- InGa4AlSb6 (P3m1), Zn substituting for Ga (site 3 of 4), 1 in 12: DFT-PBEsol computed gap between filled and empty levels 0.000 eV
- Mo2S3Se (Pmn21), P substituting for S (site 3 of 3), 16.7% P: rev-vdW-DF2 computed gap between filled and empty levels 0.000 eV
- SnGe3Si8 (P1), neutral Si vacancy (site 5 of 8), 24-atom cell: DFT-PBE computed gap between filled and empty levels 0.000 eV
- rhombohedral AlGa7N2P6 (R3m), Ga-site Zn (ZnGa) (site 2 of 7), 4.76% Zn doping: revPBE computed gap between filled and empty levels 0.000 eV
- InAl2Sb3 (P3m1), neutral Al vacancy (site 2 of 2), 24-atom cell: DFT-PBEsol computed gap between filled and empty levels 0.000 eV
- Na2FeCoF6 (C2/m), neutral Na vacancy, 30-atom cell: AM05 computed gap between filled and empty levels 0.000 eV
- Ge11Si (P1), neutral Ge vacancy (site 7 of 11), 24-atom cell: DFT-r2SCAN computed gap between filled and empty levels 0.000 eV
- CaH4CdO4, neutral H vacancy (VH) (site 2 of 2) in a sheet, 20-atom host supercell: HSE06@PBE computed gap between filled and empty levels 2.305 eV, net spin moment of the cell 1 μB, largest spin moment on one atom 0.421 μB
- Tl2O, O-site N (NO) in a sheet, 6.25% N doping: DFT-PBEsol computed gap between filled and empty levels 0.190 eV
- hexagonal Ga2InN3 (P63mc), N-site C (CN) (next to 4 Ga), 16.7% C doping: DFT-PBE computed gap between filled and empty levels 0.000 eV
- orthorhombic TaScPb2O6 (Amm2), Pb-site Al (AlPb), sublattice concentration 1/6: PBE0 computed gap between filled and empty levels 2.460 eV, net spin moment of the cell 1 μB, largest spin moment on one atom 0.240 μB
- trigonal HfSSe (P3m1), Se-site As (AsSe) (site 4 of 5), 20% As doping: PBE+D3(BJ) computed gap between filled and empty levels 0.000 eV